Compound	System	Theory	Remark	Result
amorphous In-Ga-Zn oxide (In:Ga:Zn = 5:1:3)	O atom (bonded to 3 In and 1 Zn; 3.84 Å from the defect) at interstitial H (charge -1; as a hydroxyl; nearest metals In at 2.4 Å, In at 2.6 Å, In at 2.6 Å, Ga at 2.7 Å and In at 3.0 Å)	HSE06 on r2SCAN geometries	such values missed their lab check; a learned potential made the glass; the structure isn't a minimum in HSE06; it may ionize in a larger cell; metals trap two of the electrons, and in HSE06 such forms are almost never as stable as charge +1	¹⁷O quadrupolar coupling constant C_Q -2.00 MHz
non-crystalline In–Ga–Zn oxide with [In]:[Ga]:[Zn] = 3:1:1	O atom (neighbours Zn at 1.99 Å (which has 3 O), In at 2.07 Å (6 O), In at 2.19 Å (6 O), In at 2.47 Å (7 O); 2.87 Å from the defect) at interstitial H (charge -1; as H on metal; nearest metals Zn at 1.6 Å, Zn at 1.7 Å, In at 2.6 Å, In at 2.7 Å and In at 3.5 Å)	r²SCAN	such values missed their lab check; a learned potential made the glass; usually not the lowest form at this charge; includes a lasting rearrangement of the glass; the sign means little, as η is near 1	¹⁷O quadrupolar coupling constant C_Q -2.87 MHz; electric field gradient asymmetry parameter 0.91
amorphous In-Zn-O with In:Zn = 5:1	O atom (bonded to 3 In and 1 Zn; 3.55 Å from the defect) at an O vacancy holding two H (charge +2; as one H on metal and a hydroxyl; the missing O was bonded to 3 In; nearest metals In at 2.1 Å, In at 2.1 Å, In at 2.3 Å, In at 3.4 Å and In at 3.6 Å)	r²SCAN	such values missed their lab check; a learned potential made the glass; includes a lasting rearrangement of the glass	¹⁷O quadrupolar coupling constant C_Q -0.75 MHz; electric field gradient asymmetry parameter 0.81
low-density non-crystalline InGaZnO₄ (mass density 4.75 g/cm³)	O atom (bonded to 1 In and 2 Ga; 3.36 Å from the defect) at interstitial H (charge -1; as a hydroxyl; nearest metals Ga at 2.3 Å, In at 2.6 Å, Zn at 3.0 Å, Ga at 3.1 Å and In at 3.1 Å)	LAK on r2SCAN geometries	such values missed their lab check; a learned potential made the glass; metals trap two of the electrons, and in HSE06 such forms are almost never as stable as charge +1	¹⁷O quadrupolar coupling constant C_Q 4.87 MHz
non-crystalline In–Ga–Zn oxide with [In]:[Ga]:[Zn] = 4:2:3	O atom (bonded to 1 In, 2 Ga and 1 Zn; to 1 In and 2 Ga without the defect; 3.06 Å from the defect) at an O vacancy (charge +2; the missing O was bonded to 1 In, 1 Ga and 1 Zn; nearest metals Zn at 2.0 Å, Ga at 2.5 Å, In at 2.5 Å, Zn at 3.2 Å and Ga at 3.6 Å)	LAK on r2SCAN geometries	such values missed their lab check; a learned potential made the glass	¹⁷O quadrupolar coupling constant C_Q 2.06 MHz
non-crystalline In–Ga–Zn oxide with [In]:[Ga]:[Zn] = 1:1:4	O atom (bonded to 1 In and 3 Zn; 3.27 Å from the defect) at an O vacancy (charge 0; the missing O was bonded to 4 Zn; nearest metals Zn at 1.5 Å, Zn at 1.8 Å, Zn at 1.9 Å, Zn at 3.2 Å and Zn at 3.3 Å)	HSE06 on r2SCAN geometries	such values missed their lab check; a learned potential made the glass	¹⁷O quadrupolar coupling constant C_Q -1.77 MHz
amorphous In-Zn-O with In:Zn = 1:1	O atom (bonded to 2 In and 2 Zn; 3.74 Å from the defect) at an O vacancy (charge +2; the missing O was bonded to 4 In; nearest metals In at 1.8 Å, In at 2.3 Å, In at 2.7 Å, In at 2.7 Å and In at 3.4 Å)	LAK on r2SCAN geometries	such values missed their lab check; a learned potential made the glass; the structure isn't a minimum in HSE06; includes a lasting rearrangement of the glass; the sign means little, as η is near 1	¹⁷O quadrupolar coupling constant C_Q 3.53 MHz
non-crystalline In–Ga–Zn oxide with [In]:[Ga]:[Zn] = 2:1:1	O atom (bonded to 3 In and 1 Zn; 2.73 Å from the defect) at interstitial H (charge -1; as a hydroxyl; nearest metals In at 2.5 Å, Zn at 2.5 Å, In at 2.6 Å, In at 2.6 Å and Zn at 2.7 Å)	HSE06 on r2SCAN geometries	such values missed their lab check; a learned potential made the glass; metals trap two of the electrons, and in HSE06 such forms are almost never as stable as charge +1	¹⁷O quadrupolar coupling constant C_Q 2.55 MHz